[the Bethe-Salpeter equation (on r2SCAN's bands)] Sr₂H₂Te in I4/mmm: binding energy of the lowest singlet exciton by the Bethe-Salpeter equation = 0.223 eV, separation of the lowest singlet from the first that isn't dark = 0.000 meV
[r2SCAN, with a whole hole] zircon DyVO₄, element: O, hole: whole: first inflection of the O K edge with a whole hole = 530.5 eV, first peak of the O K edge with a whole hole = 530.9 eV, cross-section at the first peak of the O K edge with a whole hole = 0.921 Mb, tallest peak of the O K edge with a whole hole = 532.3 eV
[r2SCAN] Ca₂Rh₁₂Sb₇ in P6̄: shear modulus = 37 GPa, Young's modulus = 103 GPa
[r2SCAN+D4] As2SO6 in P21212, (001) surface: ionization energy = 7.4 eV
[r2SCAN+rVV10] BiGe₂Te₄ in Cmcm: magnetic moment = 0.0 μB per atom
[isotropic Eliashberg theory in r2SCAN] ZrTaN in P4/nmm: superconducting temperature by isotropic Eliashberg theory = 1.9 K
[r2SCAN] Sc3AlSi2 in Cmcm: formation energy = -0.7 eV per atom
[r2SCAN] Cs₂In₆Ge₃Te₁₄ in P3̄m1: density = 5.01 g/cm³, energy above competing phases = -20 meV/atom, cohesive energy = 2.90 eV/atom; vs lab value: density 5.3 g/cm³ (trigonal, X-ray density)
[isotropic Eliashberg theory in r2SCAN] Sc₃Ni₄As₄ in Immm: superconducting temperature by isotropic Eliashberg theory = 0.0 K
[r2SCAN+rVV10] (001)-oriented CuGa₃P₂Se₂ surface in P4̄m2: ionization energy = 5.9 eV
[r2SCAN] ZrFe₄P₂ in P4₂/mnm: density = 6.96 g/cm³, energy above competing phases = -7 meV/atom, cohesive energy = 5.06 eV/atom, states at Fermi level = 0.54 per eV per atom
[r2SCAN] Ba₂RhC₂ in P3̄m1: magnetic moment = 0.0 μB per atom
[r2SCAN with independent particles and HSE06's gap, at 589 nm] fergusonite LuNbO₄ in C2/c: birefringence at 589 nm, if that lies below the direct gap = 0.130, refractive index at 589 nm, if that lies below the direct gap = 2.18
[r2SCAN+U] Fe2Al4O9 in P-3c1: formation energy = -2.8 eV per atom
[r2SCAN] Al2GeS in I-42d: lattice thermal conductivity along a at 300 K by the Boltzmann equation in r2SCAN = 16.38 W/(m K), lattice thermal conductivity along b at 300 K by the Boltzmann equation in r2SCAN = 16.38 W/(m K), lattice thermal conductivity along c at 300 K by the Boltzmann equation in r2SCAN = 17.42 W/(m K), free path beyond which half of the heat is carried at 300 K by the Boltzmann equation in r2SCAN = 145.8 nm, mean lattice thermal conductivity with one isotope of each element at 300 K by the Boltzmann equation in r2SCAN = 17.48 W/(m K), share of the heat-carrying phonons' scattering that is by four-phonon collisions at 300 K by the Boltzmann equation in r2SCAN = 6.8 %
[Boltzmann equation in r2SCAN+U] tetragonal spinel Mn₂TiO₄ (remark: without scattering by spins): ratio of the best direction's lattice thermal conductivity to the worst's at 300 K by the Boltzmann equation in r2SCAN+U = 1.05, lattice thermal conductivity in its worst direction at 300 K by the Boltzmann equation in r2SCAN+U = 6.95 W/(m K), mean lattice thermal conductivity at 300 K by the Boltzmann equation in r2SCAN+U = 7.07 W/(m K), mean lattice thermal conductivity in r2SCAN+U at 300 K in grains of 50 nm = 3.1 W/(m K)
[G0W0@r2SCAN] Ti₂NbO₆ in P4₂/mnm: narrowing of the bands at the Fermi level by G0W0 from r2SCAN = 7 %, occupied bandwidth by G0W0 from r2SCAN = 0.36 eV, quasiparticle weight Z at the Fermi level by G0W0 from r2SCAN = 0.531
[r2SCAN] (112̄0)-oriented Fe₃Ni₂ surface in R3̄m: surface energy = 2.2 J/m²
[strained cells' levels (r2SCAN, without spin-orbit coupling)] ZrSnO₄ in Cmmm: holes' deformation potential = 2.0 eV
[r2SCAN] Na₂ZnGeO₄ in Pmn2₁: density = 3.91 g/cm³, cohesive energy = 4.22 eV/atom
[r2SCAN] PtTeO₄ in P4₂/m: formation energy = -0.6 eV per atom
[HSE06] ordered Mg₀.₇₅Zn₀.₂₅S in Pmn2₁: volume = 22 Å³ per atom
[r2SCAN] ordered Mg₀.₄Cd₀.₂Zn₀.₄Se in I4̄m2: magnetic moment = 0.0 μB per atom
[r2SCAN] Ba5Sb2O2 in P4/mmm: electronic permittivity = 7.49